First-principles data

Crystal  System  Method  Remark  log₁₀(k_TST/s⁻¹) per bond (80 °C, [preassociated etchant] = 1 M)
Ge–H bond of Ge(SiH3)3–H, a SiGe cluster model, cleaved by F⁻ with NH4⁺ in water  3 extra explicit H2O, [preassociated etchant] = 1 M, direct route, no adduct  PBE0-D3(BJ)/SMD//B3LYP-D4  this method missed its lab check; the change with temperature is unreliable; ωB97M-V's barriers for Ge and SiGe are far above those from measured etch rates  -10.4